DFT results

## amorphous SiO2 with 4.1 OH per nm², band of the Si-O stretch of OH bonded to Si (mixed with the motion of the slab's own bonds; bend of OH bonded to Si; one mode per cell) at the reacting site after the step O-H* + SiHCl3 → O-SiHCl2* + HCl, 1.5 nm² cell
DFT-PBEsol results
remark: not checked against measurements; one small patch, and a learned potential made the glass; the product may have lower forms; less sure, as it couples to atoms that were held
absolute IR intensity A per cell (E-field perpendicular to the surface): 0.5 km/mol